First-principles data

| compound | symmetry | case | method | remark | result | experiment |
|---|---|---|---|---|---|---|
| TiSnS2Se2 | #6 | - | rVV10 | - | volume per atom 24 Å³/atom | - |
| zinc(II) selenide | #225 | +3% (001) biaxial strain, out-of-plane dimension fixed | PBEsol | - | calculated VBM–CBM gap 0.0 eV | unstrained ZnSe (F-43m): band gap 2.6 eV (300 K) |
| Pd2AlSn3 | #224 | - | LDA | doubtful: it includes the strain energy of another functional's geometry | E_f -0.4 eV per atom | - |
| HfAu3 | #139 | - | MACE-MPA-0 (machine-learned potential) | - | bulk modulus K 150 GPa | - |
| TlSnSe3 | #162 | - | r2SCAN+D3(BJ) | - | E_f -0.2 eV per atom | - |
| In2Al4P3As3 | #156 | -2% isotropic strain within the (0001) plane | HSE06 | - | unit-cell parameter a 3.961 Å; c-axis length 20.07 Å; density ρ 3.991 g cm⁻³; average nearest-neighbor distance 2.421 Å; minimum first-shell distance around Al 2.354 Å; longest Al bond length in the first coordination shell 2.456 Å | - |
| CaAuSb | #186 | - | sX-LDA | - | DOS near E_F (about ±0.2 eV) 0.044 states/eV per atom | - |
| WNi4 | R-3m | - | PBEsol+DMFT | - | max. long-lived d moment (PM state) 0.338 μB; largest instantaneous d-shell moment m_inst 1.059 μB; effective mass enhancement 2.056 | - |
| Ga2AlB2N5 | #44 | at a pressure of 2 GPa | rVV10 | - | lowest optical phonon frequency at Γ (imaginary shown as negative) 152.3 cm^-1 | - |
| HfCuSi2 | #129 | +2.4% (001) biaxial strain, out-of-plane dimension fixed | r2SCAN | - | average nearest-neighbor distance 2.565 Å; minimum first-shell distance around Hf 2.789 Å; longest Hf bond length in the first coordination shell 3.028 Å | - |
| Y2C3N6 | C2/m | - | HISS | - | effective mass of electrons 0.79 m_e | - |
| Zr3Pd2Zn | #99 | - | r2SCAN+D3(BJ) | - | volume per atom 18 Å³/atom | - |
| CuHg2GaTeS3 | #1 | - | HISS+SOC | - | calculated VBM–CBM gap 1.3 eV | - |
| HfV2C3 | #164 | - | HISS+SOC | - | DOS near E_F (about ±0.2 eV) 0.241 states/eV per atom | - |
| NbSiC2 | R3m | - | PBEsol | - | C13 110.9 GPa; C33 386.6 GPa; C44 37.47 GPa; directionally averaged bare plasma frequency 3.838 eV; bare in-plane plasma frequency ω_p,ab 3.848 eV; c-axis unscreened plasma energy 3.818 eV | - |
| HfZrO2 | #150 | - | PBEsol | - | E_f -2.7 eV per atom | - |